scalar-relativistic ωB97M-V predicts that the Zr–Xe pair (neutral atoms, isolated) (lowest electronic state found, spin-unrestricted) (remark: unlike r2SCAN's) has a number of unpaired electrons (n$_{α}$ − n$_{β}$) at r = 0.6 Å of 2, a number of unpaired electrons (n$_{α}$ − n$_{β}$) at r = 1.3 Å of 0.00, a number of unpaired electrons (n$_{α}$ − n$_{β}$) at r = 1.5 Å of 2, a number of unpaired electrons (n$_{α}$ − n$_{β}$) at r = 1.6 Å of 2, a number of unpaired electrons (n$_{α}$ − n$_{β}$) at r = 2.2 Å of 2 and a number of unpaired electrons (n$_{α}$ − n$_{β}$) at r = 2.4 Å of 2.
scalar-relativistic r2SCAN predicts that an isolated pair of neutral I and Ba atoms (lowest electronic state found, spin-unrestricted) has a number of unpaired electrons (n$_{α}$ − n$_{β}$) at r = 1.5 Å of 3, a number of unpaired electrons (n$_{α}$ − n$_{β}$) at r = 1.6 Å of 3, a number of unpaired electrons (n$_{α}$ − n$_{β}$) at r = 1.8 Å of 1, a number of unpaired electrons (n$_{α}$ − n$_{β}$) at r = 2 Å of 1, a number of unpaired electrons (n$_{α}$ − n$_{β}$) at r = 2.2 Å of 1 and a number of unpaired electrons (n$_{α}$ − n$_{β}$) at r = 2.4 Å of 1.
scalar-relativistic r2SCAN predicts that the Nb–Ag pair (neutral atoms, isolated) (lowest electronic state found, spin-unrestricted) has a number of unpaired electrons (n$_{α}$ − n$_{β}$) at r = 0.8 Å of 4, a number of unpaired electrons (n$_{α}$ − n$_{β}$) at r = 0.9 Å of 4, a number of unpaired electrons (n$_{α}$ − n$_{β}$) at r = 1 Å of 4, a number of unpaired electrons (n$_{α}$ − n$_{β}$) at r = 1.1 Å of 4, a number of unpaired electrons (n$_{α}$ − n$_{β}$) at r = 1.2 Å of 4 and a number of unpaired electrons (n$_{α}$ − n$_{β}$) at r = 1.3 Å of 4.
scalar-relativistic r2SCAN gives the H–Mo pair (neutral atoms, isolated) (lowest electronic state found, spin-unrestricted) a number of unpaired electrons (n$_{α}$ − n$_{β}$) at r = 0.6 Å of 5, a number of unpaired electrons (n$_{α}$ − n$_{β}$) at r = 0.7 Å of 5, a number of unpaired electrons (n$_{α}$ − n$_{β}$) at r = 0.8 Å of 5, a number of unpaired electrons (n$_{α}$ − n$_{β}$) at r = 0.9 Å of 5, a number of unpaired electrons (n$_{α}$ − n$_{β}$) at r = 1 Å of 5 and a number of unpaired electrons (n$_{α}$ − n$_{β}$) at r = 1.1 Å of 5.
scalar-relativistic r2SCAN gives the W–Bi pair (neutral atoms, isolated) (lowest electronic state found, spin-unrestricted) a number of unpaired electrons (n$_{α}$ − n$_{β}$) at r = 1.1 Å of 1, a number of unpaired electrons (n$_{α}$ − n$_{β}$) at r = 1.2 Å of 1, a number of unpaired electrons (n$_{α}$ − n$_{β}$) at r = 1.3 Å of 1, a number of unpaired electrons (n$_{α}$ − n$_{β}$) at r = 1.4 Å of 1, a number of unpaired electrons (n$_{α}$ − n$_{β}$) at r = 1.5 Å of 1 and a number of unpaired electrons (n$_{α}$ − n$_{β}$) at r = 1.6 Å of 3.
scalar-relativistic Hartree-Fock gives an isolated pair of neutral S and Os atoms (lowest electronic state found, spin-unrestricted) (remark: unlike r2SCAN's) a number of unpaired electrons (n$_{α}$ − n$_{β}$) at r = 1.5 Å of 2, a number of unpaired electrons (n$_{α}$ − n$_{β}$) at r = 1.6 Å of 4 and a number of unpaired electrons (n$_{α}$ − n$_{β}$) at r = 1.8 Å of 4.
scalar-relativistic r2SCAN gives an isolated pair of neutral K and Nb atoms (lowest electronic state found, spin-unrestricted) (remark: spin-contaminated, so the true ground state's may differ) a number of unpaired electrons (n$_{α}$ − n$_{β}$) at r = 0.35 Å of 0.00.
scalar-relativistic ωB97M-V gives an isolated pair of neutral C and Ni atoms (lowest electronic state found, spin-unrestricted) (remark: unlike r2SCAN's) a number of unpaired electrons (n$_{α}$ − n$_{β}$) at r = 1 Å of 0.00 and a number of unpaired electrons (n$_{α}$ − n$_{β}$) at r = 1.1 Å of 0.00.
scalar-relativistic Hartree-Fock gives the B–Sr pair (neutral atoms, isolated) (lowest electronic state found, spin-unrestricted) (remark: unlike r2SCAN's) a number of unpaired electrons (n$_{α}$ − n$_{β}$) at r = 0.125 Å of 5, a number of unpaired electrons (n$_{α}$ − n$_{β}$) at r = 0.15 Å of 5, a number of unpaired electrons (n$_{α}$ − n$_{β}$) at r = 0.2 Å of 5, a number of unpaired electrons (n$_{α}$ − n$_{β}$) at r = 0.25 Å of 5 and a number of unpaired electrons (n$_{α}$ − n$_{β}$) at r = 1.6 Å of 3.
scalar-relativistic r2SCAN predicts that an isolated pair of neutral Ar and Xe atoms (lowest electronic state found, spin-unrestricted) has a number of unpaired electrons (n$_{α}$ − n$_{β}$) at r = 0.25 Å of 2, a number of unpaired electrons (n$_{α}$ − n$_{β}$) at r = 0.35 Å of 0.00, a number of unpaired electrons (n$_{α}$ − n$_{β}$) at r = 0.4 Å of 0.00, a number of unpaired electrons (n$_{α}$ − n$_{β}$) at r = 0.45 Å of 0.00, a number of unpaired electrons (n$_{α}$ − n$_{β}$) at r = 0.5 Å of 2 and a number of unpaired electrons (n$_{α}$ − n$_{β}$) at r = 0.6 Å of 2.
scalar-relativistic r2SCAN predicts that an isolated pair of neutral La and Ir atoms (lowest electronic state found, spin-unrestricted) has a number of unpaired electrons (n$_{α}$ − n$_{β}$) at r = 0.9 Å of 0.00, a number of unpaired electrons (n$_{α}$ − n$_{β}$) at r = 1 Å of 0.00, a number of unpaired electrons (n$_{α}$ − n$_{β}$) at r = 1.1 Å of 0.00, a number of unpaired electrons (n$_{α}$ − n$_{β}$) at r = 1.2 Å of 0.00, a number of unpaired electrons (n$_{α}$ − n$_{β}$) at r = 1.3 Å of 0.00 and a number of unpaired electrons (n$_{α}$ − n$_{β}$) at r = 1.4 Å of 0.00.
scalar-relativistic r2SCAN predicts that a system of two uncharged Tl atoms in free space (lowest electronic state found, spin-unrestricted) has a number of unpaired electrons (n$_{α}$ − n$_{β}$) at r = 1.1 Å of 0.00, a number of unpaired electrons (n$_{α}$ − n$_{β}$) at r = 1.2 Å of 0.00, a number of unpaired electrons (n$_{α}$ − n$_{β}$) at r = 1.3 Å of 2, a number of unpaired electrons (n$_{α}$ − n$_{β}$) at r = 1.4 Å of 2, a number of unpaired electrons (n$_{α}$ − n$_{β}$) at r = 1.5 Å of 2 and a number of unpaired electrons (n$_{α}$ − n$_{β}$) at r = 1.6 Å of 2.
scalar-relativistic LDA gives the Na–Mg pair (neutral atoms, isolated) (lowest electronic state found, spin-unrestricted) (remark: unlike r2SCAN's) a number of unpaired electrons (n$_{α}$ − n$_{β}$) at r = 0.1 Å of 1.
scalar-relativistic r2SCAN predicts that an isolated pair of neutral Mn and Ag atoms (lowest electronic state found, spin-unrestricted) has a number of unpaired electrons (n$_{α}$ − n$_{β}$) at r = 2 Å of 6, a number of unpaired electrons (n$_{α}$ − n$_{β}$) at r = 2.2 Å of 6 and a number of unpaired electrons (n$_{α}$ − n$_{β}$) at r = 2.4 Å of 6.
scalar-relativistic CCSD(T) predicts that the Zn–In pair (neutral atoms, isolated) (lowest electronic state found, spin-unrestricted) (remark: unlike r2SCAN's) has a number of unpaired electrons (n$_{α}$ − n$_{β}$) at r = 1.5 Å of 1.
scalar-relativistic ωB97M-V gives a system of two uncharged W atoms in free space (lowest electronic state found, spin-unrestricted) (remark: unlike r2SCAN's) a number of unpaired electrons (n$_{α}$ − n$_{β}$) at r = 0.6 Å of 0.00 and a number of unpaired electrons (n$_{α}$ − n$_{β}$) at r = 0.7 Å of 0.00.
scalar-relativistic ωB97M-V predicts that an isolated pair of neutral He and V atoms (lowest electronic state found, spin-unrestricted) (remark: unlike r2SCAN's) has a number of unpaired electrons (n$_{α}$ − n$_{β}$) at r = 1.5 Å of 3 and a number of unpaired electrons (n$_{α}$ − n$_{β}$) at r = 2.4 Å of 3.
scalar-relativistic r2SCAN gives an isolated pair of neutral Cs atoms (lowest electronic state found, spin-unrestricted) a number of unpaired electrons (n$_{α}$ − n$_{β}$) at r = 2.4 Å of 0.00, a number of unpaired electrons (n$_{α}$ − n$_{β}$) at r = 2.6 Å of 0.00, a number of unpaired electrons (n$_{α}$ − n$_{β}$) at r = 2.8 Å of 0.00, a number of unpaired electrons (n$_{α}$ − n$_{β}$) at r = 3 Å of 0.00, a number of unpaired electrons (n$_{α}$ − n$_{β}$) at r = 3.25 Å of 0.00 and a number of unpaired electrons (n$_{α}$ − n$_{β}$) at r = 3.5 Å of 0.00.
scalar-relativistic r2SCAN predicts that the Ti–Rb pair (neutral atoms, isolated) (lowest electronic state found, spin-unrestricted) (remark: spin-contaminated, so the true ground state's may differ) has a number of unpaired electrons (n$_{α}$ − n$_{β}$) at r = 0.35 Å of 1.
scalar-relativistic r2SCAN gives the Mn–Au pair (neutral atoms, isolated) (lowest electronic state found, spin-unrestricted) (remark: spin-contaminated, so the true ground state's may differ) a number of unpaired electrons (n$_{α}$ − n$_{β}$) at r = 0.6 Å of 2.
scalar-relativistic r2SCAN predicts that a free neutral Kr atom (lowest spin-unrestricted state found) has a net number of unpaired spins of 0.00 and a highest occupied orbital energy of -9.65 eV.
scalar-relativistic LDA gives the Fe–Sn pair (neutral atoms, isolated) (lowest electronic state found, spin-unrestricted) (remark: unlike r2SCAN's) a number of unpaired electrons (n$_{α}$ − n$_{β}$) at r = 0.3 Å of 2, a number of unpaired electrons (n$_{α}$ − n$_{β}$) at r = 0.5 Å of 0.00, a number of unpaired electrons (n$_{α}$ − n$_{β}$) at r = 0.7 Å of 0.00, a number of unpaired electrons (n$_{α}$ − n$_{β}$) at r = 1 Å of 2 and a number of unpaired electrons (n$_{α}$ − n$_{β}$) at r = 1.4 Å of 0.00.
scalar-relativistic PBE0 predicts that the As–Zr pair (neutral atoms, isolated) (lowest electronic state found, spin-unrestricted) (remark: unlike r2SCAN's) has a number of unpaired electrons (n$_{α}$ − n$_{β}$) at r = 1.6 Å of 1.
scalar-relativistic CCSD(T) gives the Pt–Pb pair (neutral atoms, isolated) (lowest electronic state found, spin-unrestricted) (remark: unlike r2SCAN's) a number of unpaired electrons (n$_{α}$ − n$_{β}$) at r = 1.5 Å of 0.00.
scalar-relativistic r2SCAN gives an isolated pair of neutral Zn and Ru atoms (lowest electronic state found, spin-unrestricted) a number of unpaired electrons (n$_{α}$ − n$_{β}$) at r = 0.3 Å of 0.00, a number of unpaired electrons (n$_{α}$ − n$_{β}$) at r = 0.35 Å of 0.00, a number of unpaired electrons (n$_{α}$ − n$_{β}$) at r = 0.4 Å of 2, a number of unpaired electrons (n$_{α}$ − n$_{β}$) at r = 0.45 Å of 0.00, a number of unpaired electrons (n$_{α}$ − n$_{β}$) at r = 0.5 Å of 0.00 and a number of unpaired electrons (n$_{α}$ − n$_{β}$) at r = 0.6 Å of 0.00.
scalar-relativistic r2SCAN gives the Mn–Tc pair (neutral atoms, isolated) (lowest electronic state found, spin-unrestricted) a number of unpaired electrons (n$_{α}$ − n$_{β}$) at r = 1.2 Å of 2, a number of unpaired electrons (n$_{α}$ − n$_{β}$) at r = 1.3 Å of 2, a number of unpaired electrons (n$_{α}$ − n$_{β}$) at r = 1.4 Å of 2, a number of unpaired electrons (n$_{α}$ − n$_{β}$) at r = 1.5 Å of 2 and a number of unpaired electrons (n$_{α}$ − n$_{β}$) at r = 1.6 Å of 2.
scalar-relativistic MP2 predicts that the Rh–Ir pair (neutral atoms, isolated) (lowest electronic state found, spin-unrestricted) (remark: unlike r2SCAN's) has a number of unpaired electrons (n$_{α}$ − n$_{β}$) at r = 1.2 Å of 0.00, a number of unpaired electrons (n$_{α}$ − n$_{β}$) at r = 1.5 Å of 0.00, a number of unpaired electrons (n$_{α}$ − n$_{β}$) at r = 1.6 Å of 0.00 and a number of unpaired electrons (n$_{α}$ − n$_{β}$) at r = 2 Å of 2.
scalar-relativistic r2SCAN predicts that the Ti–La pair (neutral atoms, isolated) (lowest electronic state found, spin-unrestricted) (remark: spin-contaminated, so the true ground state's may differ) has a number of unpaired electrons (n$_{α}$ − n$_{β}$) at r = 0.45 Å of 3 and a number of unpaired electrons (n$_{α}$ − n$_{β}$) at r = 2.2 Å of 3.
scalar-relativistic ωB97M-V gives the Cu–Mo pair (neutral atoms, isolated) (lowest electronic state found, spin-unrestricted) (remark: unlike r2SCAN's) a number of unpaired electrons (n$_{α}$ − n$_{β}$) at r = 0.5 Å of 1.
scalar-relativistic MP2 predicts that the Sr–In pair (neutral atoms, isolated) (lowest electronic state found, spin-unrestricted) (remark: unlike r2SCAN's) has a number of unpaired electrons (n$_{α}$ − n$_{β}$) at r = 0.4 Å of 1.
scalar-relativistic Hartree-Fock predicts that the S–Zr pair (neutral atoms, isolated) (lowest electronic state found, spin-unrestricted) (remark: unlike r2SCAN's) has a number of unpaired electrons (n$_{α}$ − n$_{β}$) at r = 1.2 Å of 4, a number of unpaired electrons (n$_{α}$ − n$_{β}$) at r = 1.5 Å of 0.00 and a number of unpaired electrons (n$_{α}$ − n$_{β}$) at r = 1.6 Å of 0.00.
scalar-relativistic r2SCAN gives the Sr–Tl pair (neutral atoms, isolated) (lowest electronic state found, spin-unrestricted) a number of unpaired electrons (n$_{α}$ − n$_{β}$) at r = 1.4 Å of 1, a number of unpaired electrons (n$_{α}$ − n$_{β}$) at r = 1.5 Å of 3, a number of unpaired electrons (n$_{α}$ − n$_{β}$) at r = 1.6 Å of 3, a number of unpaired electrons (n$_{α}$ − n$_{β}$) at r = 1.8 Å of 3, a number of unpaired electrons (n$_{α}$ − n$_{β}$) at r = 2 Å of 3 and a number of unpaired electrons (n$_{α}$ − n$_{β}$) at r = 2.2 Å of 3.